r2SCAN run on cubic diindium trioxide, V_O-mediated F_O diffusion, path: the lowest for long-range travel, charge +3 (remark: the pair may not be bound; a rival form or path lies close; not checked against measurements) finished: migration barrier at a hydrostatic volume change of -1.5% = 1.153 eV, migration barrier at a hydrostatic volume change of +1.5% = 1.055 eV, migration barrier at -2% biaxial strain in the (001) plane in the most favourable orientation = 1.113 eV, migration barrier at +2% biaxial strain in the (001) plane in the most favourable orientation = 0.975 eV, migration barrier at -1% strain under uniaxial stress along [110] in the most favourable orientation = 1.099 eV, migration barrier at +1% strain under uniaxial stress along [110] in the most favourable orientation = 1.079 eV
HSE06 ΔSCF on r2SCAN+rVV10 geometries run on HfO2(-111) (monoclinic, hydroxylated, 2.3 terminal OH nm⁻² + 2.3 bridging OH nm⁻²), surface Hf atom (bonded to 6 O, and to Br of the adsorbate; 1.7 Å below the adsorbate-free surface's top heavy atom; one of 2 alike) beside the adsorbed product of the step O-H* + HfBr4 → O-HfBr3* + HBr, θ = 0.76 nm⁻² (remark: its lab check passed, but had no case like this; its calibration, in a metal, may not carry over; the product may have lower forms; less sure for a transition metal in a compound) finished: core-level Hf 4f7/2 binding energy (from the vacuum level of the adsorbate-free surface, calibrated to one measured line) = 21.42 eV
LDA run on Ti,C-codoped wurtzite Al0.67Sc0.33N with 8.33% of the cation sites occupied by Ti and 8.33% of the anion sites by C, zero stress, one Al28Sc16Ti4C4N44 special quasirandom structure (SQS) (remark: the same calculation in r2SCAN+rVV10 missed its lab check) finished: electromechanical coupling kt² = 32.3 %
LC-ωPBE-D3(BJ)/SMD//B3LYP-D4 run on GeHF2-GeH3 + HF reaction in water (Ge-Ge cleavage, Ge cluster model), microsolvated by 3 extra waters, 1 mol/L etchant, associative route (remark: this method missed its lab check) finished: Gibbs energy of the reactant complex relative to the separated reactants (25 °C) = 32.4 kJ/mol, Gibbs energy of the first intermediate relative to the separated reactants (adduct, 25 °C) = 26.1 kJ/mol, Gibbs energy of the second intermediate relative to the separated reactants (with the bond broken and a new group on the center, 25 °C) = 172.0 kJ/mol, Gibbs energy of the product complex relative to the separated reactants (25 °C) = 22.0 kJ/mol
r2SCAN run on AlN in P63mc, P on N's site at the I2 stacking fault on (0001), charge 0 (remark: not checked against measurements) finished: segregation energy (on the site nearest the fault plane, negative if bound) = -0.280 eV, change in the fault energy per 1% of sites (estimated for a dilute random solution) = -2.0 mJ/m²
r2SCAN run on amorphous phase of In-Ga-Zn-O with 1:2:1 cation stoichiometry, O atom (bonded to 1 In and 3 Ga; to 2 In and 2 Ga without the defect; 2.14 Å from the defect) at an O vacancy (charge +2; the missing O was bonded to 1 In and 2 Ga; nearest metals In at 1.8 Å, Ga at 1.9 Å, Ga at 2.2 Å, Ga at 3.5 Å and Zn at 3.7 Å) (remark: not checked against measurements; a learned potential made the glass; includes a lasting rearrangement of the glass; without the cell's charged background, about 0.2 eV higher per unit of positive charge; with the core hole its sign may differ) finished: initial-state O 1s binding-energy shift (relative to its element's mean in the defect-free film) = 0.24 eV, initial-state O 1s binding-energy shift (relative to the same atom without the defect) = 0.36 eV
r2SCAN run on a-Ga-Zn-O (cation ratio Ga:Zn = 5:1), O atom (bonded to 3 Ga; to 2 Ga and 1 Zn without the defect; 2.08 Å from the defect) at an O vacancy (charge +2; the missing O was bonded to 2 Ga and 1 Zn; nearest metals Ga at 2.0 Å, Zn at 2.4 Å, Ga at 2.9 Å, Ga at 3.0 Å and Ga at 3.1 Å) (remark: such values missed their lab check; a learned potential made the glass; includes a lasting rearrangement of the glass) finished: quadrupole coupling C_Q of ¹⁷O = 6.90 MHz, field-gradient asymmetry η = 0.34
vdW-DF2 run on BuOH adsorbed on bare Ru(0001), coverage 0.99 per nm², intact finished: shortest bond from adsorbate O to surface Ru = 2.38 Å
LDA run on zinc- and zirconium-codoped wurtzite AlN, with 16.7% and 16.7% of cation sites occupied, respectively, (0001) film, εxx = εyy = -3%, single SQS cell (Al32Zn8Zr8N48), single ferroelectric domain (remark: not checked against measurements) finished: elastic constant C11 = 330 GPa, elastic constant C12 = 168 GPa, elastic constant C13 = 136 GPa, elastic constant C33 = 334 GPa, elastic constant C44 = 70 GPa
r2SCAN+rVV10//rev-vdW-DF2 run on solid Al(C2H6Te)Br3 (C2H6Te has SMILES C[Te]C), molecular crystal, space group Pbcm, 4 formula units per primitive cell (remark: the same calculation in rev-vdW-DF2 missed its lab check on differences between like compounds) finished: static sublimation energy (no vibrations) = 108.2 kJ/mol, sublimation enthalpy at 298 K = 103.1 kJ/mol
r2SCAN+rVV10 run on polar o-phase of ZrO2 (Pca2₁), (011) film, εxx = εyy = +2% (remark: not checked against measurements) finished: lattice constant a = 5.376 Å, lattice constant b = 5.066 Å, lattice constant c = 5.102 Å
r2SCAN+rVV10//rev-vdW-DF2 run on an adlayer of Cp on Ni/Si-terminated NiSi(111), 1.16 nm² cell (remark: not checked against measurements) finished: mean formation energy per adsorbate (0.9 per nm², against CH4(g) and H2(g)) = 4.75 eV, mean formation energy per adsorbate (1.7 per nm², against CH4(g) and H2(g)) = 4.80 eV, mean formation energy per adsorbate (2.6 per nm², against CH4(g) and H2(g)) = 4.85 eV, mean formation energy per adsorbate (5.2 per nm², against CH4(g) and H2(g)) = 6.33 eV
ωB97X-D3(BJ) run on transition state of the gas-phase ligand exchange MoH2Cp2 + Al(CH3)2Cl → MoHCp2Cl + AlH(CH3)2, on the S = 0 spin surface finished: magnitude of the imaginary frequency = 397 cm-1, total Hirshfeld charge on the first reactant's atoms = 0.41 e
HSE06 ΔSCF on r2SCAN geometries run on 4H-carborundum, fluorine–fluorine defect pair (F_i–F_i), 4H polytype, charge 0, atom: F with 1 C at 1.57 Å and 1 Si at 1.67 Å, part of the defect (remark: such values missed their lab check, which had only other elements) finished: core-level F 1s binding-energy shift (relative to F on C's site at charge +1) = -0.09 eV
r2SCAN-D4/SMD//B3LYP-D4 run on the aqueous cleavage of the W-O bond of WO2(OH)-OWO2OH (a cluster model of WO3) by water, 3 further explicit waters, in pure water, hydrolysis (remark: this method missed its lab check; includes the metal's uptake of water; the metal may hold too few waters; forms with a further bridge, which can be much lower, were left out) finished: Gibbs energy of the reactant complex relative to the separated reactants (25 °C) = -43.0 kJ/mol, Gibbs energy of the transition state relative to the separated reactants (W-O breaks, 25 °C) = -5.2 kJ/mol, Gibbs energy of the product complex relative to the separated reactants (25 °C) = -15.2 kJ/mol
LDA run on Ga-doped tetragonal (P42/nmc) Hf0.5Zr0.5O2 with Ga on 12.5% of cation sites and compensating vacancies on 3.12% of O sites, epitaxially strained to the (001) plane of the polar phase at +2% biaxial strain, in its own lowest-energy orientation, single Hf14Zr14Ga4O62 SQS (remark: not checked against measurements; the tetragonal cell is distorted, and is tetragonal only on average) finished: mean optical permittivity = 5.11
PBEsol run on CaTiO3 in the perovskite structure with 4 La and 4 Al substituting for Ca and Ti, respectively, per 8 f.u., stress-free P1 structure, one SQS configuration, axes of the pseudocubic cell with a ≤ b ≤ c (remark: not checked against measurements; the perovskite cell's tilts and polarity may come from its cation order; the cell is polar, so this may be a frozen ferroelectric's response; includes local shifts around the defects) finished: ionic polarization from formal charges = 1.1 μC/cm²
LAK + Boltzmann transport with a constant mean free path run on NaAlGe in P4/nmm, r2SCAN lattice parameters and atomic positions (remark: the same calculation in r2SCAN missed its lab check; so anisotropic that a polycrystal's value can lie far from the mean) finished: ordinary weak-field Hall coefficient at 295 K (negative if electron-like) (field along a) = 254 ×10⁻¹⁰ m³/C, ordinary weak-field Hall coefficient at 295 K (negative if electron-like) (field along c) = -3.92 ×10⁻¹⁰ m³/C, ordinary weak-field Hall coefficient at 295 K (negative if electron-like) (averaged over directions) = 168 ×10⁻¹⁰ m³/C
transition-state theory on optB88-vdW//r2SCAN+rVV10 run on bare Mo(110), reaction [C6H5N]H* + GaMe3 → [C6H5N]GaMe2* + CH4 (GaMe3 = trimethylgallium) at a full inhibitor layer of aniline (bound by aniline → C6H6N* + ½ H2; 2.6 per nm²), 1.54 nm² cell, gas at 10 Pa (remark: not checked against measurements; with estimated vibrations) finished: log10 of the net rate per site in s⁻¹, ignoring competing reactions (150 °C) = -10.8, log10 of the net rate per site in s⁻¹, ignoring competing reactions (250 °C) = -9.0, log10 of the net rate per site in s⁻¹, ignoring competing reactions (350 °C) = -7.7
harmonic transition-state theory on rev-vdW-DF2 run on HCOO(ads) → HCO(ads) + O(ads) on the Ni(111) surface (remark: this method missed its lab check on barriers) finished: log10 of the forward rate constant in s⁻¹ (200 °C) = 1.8, log10 of the forward rate constant in s⁻¹ (300 °C) = 3.7, log10 of the forward rate constant in s⁻¹ (400 °C) = 5.0, log10 of the backward rate constant in s⁻¹ (300 °C, per site at unit coverages) = 6.0
r2SCAN+rVV10//rev-vdW-DF2 run on surface step CH3C(C)O(ads) → CH3CC(ads) + O(ads) on CsCl-structured RuSi(110) with mixed Ru/Si termination (remark: not checked against measurements) finished: reaction energy (each species adsorbed separately) = -0.20 eV
ωB97M-V/SMD//B3LYP-D4 run on reaction in which H2O2 in water oxidizes the gallium–arsenic bond of the GaAs model cluster Ga(OH)2(H2O)-AsH2, 1 mol L⁻¹ etchant, stepwise oxidation mechanism, no extra explicit waters (remark: this method missed its lab check; includes the metal's uptake of water; the metal may hold too few waters) finished: Gibbs energy of the reactant complex relative to the separated reactants (25 °C) = 14.4 kJ/mol, Gibbs energy of the first transition state relative to the separated reactants (Ga-O forms, Ga-O breaks and H transfer, 25 °C) = 66.6 kJ/mol, Gibbs energy of the intermediate relative to the separated reactants (with the bond whole and a new group other than water on the metal, 25 °C) = 15.1 kJ/mol, Gibbs energy of the product complex relative to the separated reactants (25 °C) = -306.6 kJ/mol
ωB97M-V//PBE0-D3(BJ) run on gas-phase reaction CoCl2(py) → CoCl2 + pyridine, py: pyridine (remark: this method missed its lab check) finished: bond dissociation enthalpy at 298 K = 120.4 kJ/mol, Gibbs energy of reaction at 298 K and 1 bar = 78 kJ/mol, Gibbs energy of reaction at 500 K and 1 bar = 47 kJ/mol, Gibbs energy of reaction at 700 K and 1 bar = 16 kJ/mol
a mean-field microkinetic model on r2SCAN+rVV10//rev-vdW-DF2 (worse than guessing on published processes) run on Rh deposition on an Rh(111) substrate by thermal ALD with sequential exposures to RhH(PF3)4 and then O3, doses: 10 Pa for 2 s then 100 Pa for 10 s, with 5 s purges (remark: this model missed its lab check; the slab's lower magnetic state isn't used; no growth of Rh, with solid RhP3 favoured; that may be false, as this functional puts deposition too far uphill; the precursor alone deposits more if its residues can form a compound; a gap in growth may be false, as a full layer can jam in the model) finished: net Rh growth per cycle (300 °C) = 0.00 atoms/nm²